First-principles data

| formula | method | remark | result |
|---|---|---|---|
| Y(0001)/Ti2N(101) stack | r2SCAN+rVV10 | - | W_sep 2.74 J/m^2; adhesion energy W_ad (capped at twice the metal's surface energy) 2.42 J/m^2; contact angle θ 0 deg; film–substrate separation 2.04 Å |
| Fe(110)/Sb2O3(100) stack | r2SCAN+rVV10 | this method failed a lab check: a work of adhesion's change between two substrates | W_sep 0.950 J/m^2; adhesion energy W_ad (capped at twice the metal's surface energy) 0.949 J/m^2; contact angle θ 132 deg |
| Cu3Au(110)/TaMoN(001) | r2SCAN+rVV10 | - | W_sep 1.98 J/m^2; shortest film–substrate distance 2.16 Å; Φ(Cu3Au) − Φ(TaMoN) 1.79 eV |
| Fm-3m Ag(100) on Fm-3m SrTe(100) | r2SCAN+rVV10 | this method failed a lab check: work of separation | W_sep 0.821 J/m^2 |
| Cmcm LaRh(010) on Pm-3m SrTiO3(100) | r2SCAN+rVV10 | this method failed a lab check: work of separation | W_sep 2.77 J/m^2 |
| P6/mmm YSi2(10-10) on Fm-3m K2Te(110) | r2SCAN+rVV10 | this method failed a lab check: work of separation | W_sep 0.465 J/m^2 |
| I4/mmm Y2BiO2(001) on Pnma SrRuO3(010) | r2SCAN+rVV10 | - | W_sep 4.27 J/m^2; shortest film–substrate distance 2.36 Å; Φ(Y2BiO2) − Φ(SrRuO3) -0.843 eV |
| Ge(111)/K2SnCl6(111) | r2SCAN+rVV10 | - | W_sep 0.648 J/m^2; shortest film–substrate distance 2.21 Å; interface dipole Δ -1.32 eV |
| hexagonal C(0001)/XeF3(010), lattice match 2 | r2SCAN+rVV10 | this method failed a lab check: work of separation | W_sep 0.242 J/m^2 |
| Ti2O3(01-12)/TaN(10-11) (P-62m) | r2SCAN+rVV10 | - | W_sep 1.97 J/m^2; shortest film–substrate distance 2.05 Å; Φ(Ti2O3) − Φ(TaN) -1.19 eV |
| Sr2SnS4(100)/NaAlF4(010) | r2SCAN+rVV10 | - | W_sep 0.475 J/m^2; shortest film–substrate distance 2.46 Å; interface dipole Δ 0.266 eV |
| RuSb2(010)/ScAl3C3(0001) | r2SCAN+rVV10 | - | W_sep 2.37 J/m^2; shortest film–substrate distance 2.24 Å; interface dipole Δ 2.91 eV |
| KNdTe2(10-14)/AlTaO4(010) | r2SCAN+rVV10 | - | W_sep 1.22 J/m^2; shortest film–substrate distance 2.49 Å; interface dipole Δ -0.0895 eV |
| Sb2Te3(0001)/MgSiN2(010) | r2SCAN+rVV10 | - | W_sep 0.391 J/m^2; shortest film–substrate distance 2.98 Å; interface dipole Δ -0.202 eV |
| Ti3AlC2(0001)/CoSn(0001) | r2SCAN+rVV10 | - | W_sep 4.87 J/m^2; shortest film–substrate distance 2.33 Å; Φ(Ti3AlC2) − Φ(CoSn) 0.109 eV |
| P42/mnm TiO2(101) on P42/mnm MgF2(101), fit 3 | r2SCAN+rVV10 | - | W_sep 2.20 J/m^2; shortest film–substrate distance 2.04 Å; interface dipole Δ 0.165 eV |
| ZrH2(101)/As2Se3(010), lattice match 2 | r2SCAN+rVV10 | this method failed a lab check: work of separation | W_sep 1.02 J/m^2 |
| Zr5P2Te4 bilayer | r2SCAN+rVV10 | this method failed a lab check: work of separation | work of separation W_sep 0.385 J/m^2 |
| Sr3P2O8(0001)/Si(100) | r2SCAN+rVV10 | - | W_sep 0.591 J/m^2; shortest film–substrate distance 1.75 Å; interface dipole Δ -3.04 eV |
| Fm-3m ScB12(110) on R-3 BiI3(01-12) | r2SCAN+rVV10 | this method failed a lab check: work of separation | W_sep 1.09 J/m^2 |
| La2SiO5(100)/NaH(100) | r2SCAN+rVV10 | - | W_sep 0.603 J/m^2; shortest film–substrate distance 2.25 Å; interface dipole Δ -0.666 eV |
| Ti3InN(111)/CaTi2O4(010) | r2SCAN+rVV10 | - | W_sep 3.19 J/m^2; shortest film–substrate distance 2.11 Å; Φ(Ti3InN) − Φ(CaTi2O4) 1.09 eV |
| IrSi(011)/BaMoO4(101) | r2SCAN+rVV10 | this method failed a lab check: work of separation | W_sep 0.829 J/m^2 |
| TaSb2(20-1)/PbClF(001) | r2SCAN+rVV10 | this method failed a lab check: work of separation | W_sep 0.260 J/m^2 |